Benchmark for MgZn (Pmma)

Band gap: expt.: 0 eV (oP4 (AuCd type), a metal, no gap) | calculated: revPBE 0.00 eV; PW91 0.00 eV; RPBE 0.00 eV; PBEsol 0.00 eV; r2SCAN 0.00 eV; vdW-DF-cx 0.00 eV; LAK 0.00 eV; PBE 0.00 eV; BLYP 0.00 eV